## francium palladium hydride Fr₂PdH₆ (space group No. 225), under 1 GPa pressure
r²SCAN+SOC results
calculated min. direct gap: 3.552 eV

## BeZn3SeTe3 (space group Amm2)
r²SCAN+D4 results
calculated min. direct gap: 1.665 eV

## layered hexagonal MgMoN₂, under biaxial strain of +3% in the (101̄0) plane
HSE06 results
calculated min. direct gap: 2.305 eV
elastic strain energy: 30.63 meV/atom
mean biaxial stress (tension positive): 16.29 GPa

## Ca4TeSF4 (space group C2/m), on the lattice of Ca4SeSF4
r2SCAN results
calculated min. direct gap: 2.639 eV